YPO4 (P21/c) / DFT (r2SCAN) / mh* along b: 2.6 m0 / hole effective mass at 7° from the c axis: 7.2 m0 / valence-band hole effective mass at an angle of 7° to the reciprocal axis a*: 17 m0
SrAlTaO5 (C2/c) / DFT (r2SCAN) / hole mass 10° off the a-axis: 1.8 m0 / effective hole mass along a direction tilted 10° from the normal to the a–b plane: 2.7 m0 / mh* along b: 7.6 m0
KTcH₂F₈ (P1̄) / r²SCAN+rVV10 / hole mass 6° off the a-axis: 48 m0
double perovskite Sr₂InSbO₆ / DFT (r2SCAN) / hole mass mh at 7 degrees from [101̄]: 2.2 m0 / valence-band hole effective mass at an angle of 26° to the reciprocal axis a*: 2.3 m0 / mh* along b: 2.6 m0
Li₂UO₃ (Cmmm) / r²SCAN+U / hole effective mass along c: 7.5 m0
Na₂PbNiCl₆ (R3) / r²SCAN+U+rVV10 / basal-plane hole effective mass: 2.3 m0 / hole effective mass along c: 2.6 m0
Na₃CrCl₆ (P3̄1c) / r²SCAN+U / basal-plane hole effective mass: 11 m0 / hole effective mass along c: 16 m0
K3PmTb2Te6 (C2/m) / r²SCAN+rVV10 / mh* along b: 0.38 m0 / effective hole mass parallel to a: 0.38 m0 / out-of-plane hole effective mass (⊥ ab): 2.1 m0
BaSr₂TeO₆ (P2₁/c) / DFT (r2SCAN) / effective hole mass along a direction tilted 5° from the normal to the a–b plane: 2.3 m0 / mh* along b: 5.1 m0 / hole mass 5° off the a-axis: 6.6 m0
KMnPuTe₃ (P2₁/m) / r²SCAN+rVV10 / mh* along b: 0.64 m0
Na₂AmCl₆ (P4₂/mnm) / r²SCAN+rVV10 / basal-plane hole effective mass: 19 m0 / hole effective mass along c: 2.3 m0
Cs₃Y₂BiSe₆ (C2/m) / r²SCAN+rVV10 / hole mass 2° off the a-axis: 0.96 m0 / mh* along b: 0.98 m0 / effective hole mass along a direction tilted 2° from the normal to the a–b plane: 7.8 m0
Cs2RbTiBr6 (Pmmn) / r²SCAN+U+rVV10 / effective hole mass parallel to a: 4.3 m0 / mh* along b: 5.2 m0 / hole effective mass along c: 17 m0
Li2CaCeBr8 (P-1) / r²SCAN+rVV10 / hole mass mh at 10 degrees from [110]: 2.4 m0 / hole mass mh at 7 degrees from [11̄0]: 5.4 m0 / effective hole mass along a direction tilted 8° from the normal to the a–b plane: 13 m0
C₁₄H₁₂Fe₂N₂O₆ (P2₁/c) / r²SCAN+rVV10 / mh* along b: 18 m0 / valence-band hole effective mass at an angle of 8° to the reciprocal axis a*: 24 m0 / hole effective mass at 8° from the c axis: 35 m0
C₁₄H₆Cl₂F₄N₆ (P2₁/c) / r²SCAN+rVV10 / out-of-plane hole effective mass (⊥ ab): 0.76 m0 / mh* along b: 24 m0 / effective hole mass parallel to a: 50 m0
Li₃DyP₂ (P3̄m1) / DFT (r2SCAN) / basal-plane hole effective mass: 1.2 m0 / hole effective mass along c: 0.16 m0
Cs2Pb2Ti2O7 (P-3m1) / DFT (r2SCAN) / basal-plane hole effective mass: 3.8 m0 / hole effective mass along c: 2.2 m0
Na₃InCl₆ (P3̄1c) / r²SCAN+rVV10 / basal-plane hole effective mass: 11 m0 / hole effective mass along c: 20 m0
Sc₂O₂BrCl (Pmm2) / r²SCAN+rVV10 / mh* along b: 0.77 m0 / effective hole mass parallel to a: 2.1 m0
K2AgAuO4 (Amm2) / DFT (r2SCAN) / effective hole mass parallel to a: 1.2 m0 / hole effective mass along c: 6.4 m0 / mh* along b: 20 m0
K₂AgCuCl₄ (Imma) / r²SCAN+rVV10 / effective hole mass parallel to a: 19 m0 / mh* along b: 33 m0 / hole effective mass along c: 36 m0
Na₃AmBr₆ (R3) / r²SCAN+rVV10 / basal-plane hole effective mass: 12 m0 / hole effective mass along c: 6.2 m0
Y₂CuInS₄ (Cmcm) / DFT (r2SCAN) / mh* along b: 0.51 m0 / effective hole mass parallel to a: 0.57 m0 / hole effective mass along c: 1.7 m0